First-principles data

r2SCAN+rVV10 run on Ba5PtSe4 (I4/mmm), at 300 K finished: lattice thermal conductivity within one 100 nm grain (a) = 3.6 W/(m K), lattice thermal conductivity within one 100 nm grain (b) = 3.6 W/(m K), lattice thermal conductivity within one 100 nm grain (c) = 1.5 W/(m K)
r2SCAN+U run on Al2FeO4 (I41/amd) finished: mean phonon frequency (Fe) = 209 cm-1, mean phonon frequency (Al) = 419 cm-1, mean phonon frequency (O) = 507 cm-1
HSE06 + spin-orbit coupling run on InSbSe (Cm), n-type conduction finished: Seebeck coefficient at 900 K (doping 1e+18 per cm³) = -505 μV/K, Seebeck coefficient at 900 K (doping 1e+19 per cm³) = -314 μV/K, Seebeck coefficient at 900 K (doping 1e+20 per cm³) = -171 μV/K
r2SCAN run on tetragonal Ge3Nb5 finished: resistivity at 300 K (a) = 34 μΩ cm, resistivity at 300 K (c) = 36 μΩ cm [experiment: resistivity = 118.2 μΩ cm]